{"formula": "hexagonal gallium telluride", "sg": "P6₃/mmc, No. 194", "case": "beryllium on the gallium site, substitution level 1/16", "xc": "r²SCAN", "remark": "doubtful: it includes the strain energy of another functional's geometry", "energy of substitution [eV]": 0.80}